- ordered ZnSi0.75Ge0.25O3 (P-1, #2), under 10 GPa: PET-OMAD-S (machine-learned potential) volume 8 Å³/atom
- C12H28NiP2Se4 (P21/c, #14), under 6 GPa: DFT-LDA electron effective mass 1.85 m_e